LAK on r2SCAN geometries gives a hydroxyl's O at interstitial H (charge -1; with two electrons trapped on metals) in a-InGaZnO (In:Ga:Zn = 1:4:1) (remark: such values missed their lab check; a learned potential made the glass; some sites may ionize in a larger cell; some sites aren't minima in HSE06; most sites include a lasting rearrangement of the glass; most sites are probably less stable than at charge +1) a ¹⁷O C_Q magnitude (mean of 34 sites) of 5.89 MHz, a min abs(C_Q) of ¹⁷O over 34 sites of 2.47 MHz, a ¹⁷O C_Q magnitude (max of 34 sites) of 7.50 MHz, a standard deviation (1σ) of the magnitude of the ¹⁷O quadrupolar coupling constant C_Q over 34 sites of 1.18 MHz, a mean magnitude of the nuclear quadrupole coupling constant C_Q of ¹⁷O over the 7 sites bonded to 2 Ga of 6.42 MHz and an average absolute ¹⁷O quadrupole coupling constant C_Q for the 7 sites where O is bonded to 1 In and 1 Ga of 6.17 MHz.